At the PBEsol level, cubic Mg4PbSiO8 (space group F-43m, no. 216) (remark: doubtful) shows a hole conductivity effective mass (directional harmonic mean) of 3.402 m0.
According to PBEsol, rhombohedral KLiBi2O6 (space group R32, no. 155) (remark: doubtful: the gap is so narrow that the bands may be inverted) has a hole conductivity effective mass (directional harmonic mean) of 3.050 m0.
According to GLLB-SC, trigonal WMoS2Se2 (space group P3m1, no. 156) has a hole conductivity effective mass (directional harmonic mean) of 0.778 m0.
According to PBEsol, rhombohedral Cd2TiSnO6 (space group R3, no. 146) (-1% biaxial strain in the (0001) plane) has a hole conductivity effective mass (directional harmonic mean) of 1.172 m0, an elastic strain energy of 2.533 meV/atom and a direction-averaged in-plane stress σ_ip (positive for tension) of -3.099 GPa.